transition-state theory on r2SCAN+rVV10 gives an isolated Cu adatom on two pseudomorphic Ru layers grown on Cu(111) (remark: not checked against measurements; the adatom is partly embedded, or the surface buckles under it; probably depends on the cell's size; the slab's magnetism may be an artefact; the added element's arrangement is assumed; the prefactor is assumed, and may be tenfold off) a hopping rate per path in the easiest direction at 25 °C of 690 s⁻¹, a hopping rate per path in the easiest direction at 100 °C of 86000 s⁻¹, a hopping rate per path in the easiest direction at 250 °C of 2.3e+07 s⁻¹ and a hopping rate per path in the easiest direction at 400 °C of 5.5e+08 s⁻¹.